{"formula": "interfacial diffusion of H at the Mo(110)/TiN(111) coincidence interface with N-terminated TiN", "case": "matched at 14:13 surface cells, rotated by 0.8°, TiN strained by 0.2% and -2.7%", "xc": "r²SCAN", "remark": "this method missed its lab check; an idealized interface", "interstitial H migration energy along [-111] [eV]": 0.71, "interstitial H migration energy along [1-12] [eV]": 0.71}
{"formula": "H diffusion along the (11-24)[1-100] symmetric tilt grain boundary in hcp Ru", "xc": "RPBE", "remark": "the same calculation in r2SCAN missed its lab check", "interstitial H migration energy along [1-100] [eV]": 0.70, "interstitial H migration energy along [22-4-3] [eV]": 0.62}